With DFT-r2SCAN, we obtain for Ir3AlSi3 (P41212) a formation energy from the elements of -0.70 eV atom⁻¹.

Calculations on the (101) surface of MgSb2Se4 (Pnma) with DFT-r2SCAN yield a surface formation energy of 0.21 J/m2.